DFT results

Formula, System, Functional, Remark, Core-level O 1s binding-energy shift (relative to its element's mean in the defect-free film) [eV]
low-density a-InGaZnO4 model with ρ = 5.53 g·cm⁻³, "O atom (neighbours Ga at 1.81 Å (which has 4 O), Ga at 1.83 Å (4 O); 2.63 Å from the defect) at an O vacancy holding one H (charge +1; as H on metal; the missing O was bonded to 1 In, 2 Ga and 1 Zn; nearest metals Ga at 1.7 Å, In at 2.5 Å, Ga at 2.6 Å, Zn at 2.7 Å and Ga at 3.4 Å)", HSE06 ΔSCF on r2SCAN geometries, "not checked against measurements; a learned potential made the glass; without the cell's charged background, about 0.2 eV higher per unit of positive charge", -0.54